- CpCo(CO)2 adsorbed on bare Al(111), non-dissociative adsorption, θ = 0.91 nm⁻²: r²SCAN+rVV10 (remark: partly dissociated, with a bond stretched by over 18%) shortest interfacial Co-Al bond, adsorbate Co to substrate Al 2.42 Å, shortest interfacial C-Al bond, adsorbate C to substrate Al 2.09 Å, largest change in Co-C bond length on adsorption 1.683 Å, maximum adsorption-induced C–C bond length change -0.075 Å, largest change in C-H bond length on adsorption 0.017 Å